Computed values

HfSiC₂ (P3m1), (112̄0) surface, 10.1 Å film
functional: HSE06@PBE
computed band gap: 2.04 eV

AuSn₂Sb₂ (gold tin antimonide) (Aea2), (100) surface, 6.6 Å film
functional: PET-OMat-S (machine-learned potential)
surface energy γ: 0.22 J/m2

RuCo5 (C2/m)
functional: PBEsol
remark: doubtful
density of states within about 0.2 eV of the Fermi energy: 1.508 states/eV per atom
spin polarization near the Fermi level: -27.16 %

GeSb₂S₂Te₂ (R3m), 2D sheet, 1 layer
functional: r²SCAN
computed band gap: 0.32 eV

Ta₂NbAl₉ intermetallic (C2/m), (100) surface, 8.5 Å film
functional: LDA
density of states within about 0.2 eV of the Fermi energy: 0.730 states/eV per atom

chalcostibite CuSbS₂, (100) surface, 12.0 Å film
functional: PBE
CBM depth below vacuum: 4.81 eV
expt.: CuSbS2 (Pnma): electron affinity 3.43 eV (XPS)

TaN (tantalum nitride) (P6₃/mmc), (101̄0) surface, 5.1 Å film
functional: PBE
surface energy γ: 2.06 J/m2

Ru₃Pt intermetallic (Imm2), (100) surface, 8.1 Å film
functional: r²SCAN
remark: doubtful: it includes the strain energy of another functional's geometry
surface energy γ: 3.10 J/m2